Calculated properties

At the r2SCAN meta-GGA level, barium molybdenum oxide (Ba4Mo3O10) (space group Cmce) (spin-restricted) shows an energy of formation of -2.6 eV per atom. According to r2SCAN, of the electrons alone, at long wavelengths, InGaTeO6 (space group P321) has a birefringence of 0.058 and a refractive index of 1.998.